GGA-PBEsol run on RhZnSn (F-43m) finished: V/N = 18 Å³/atom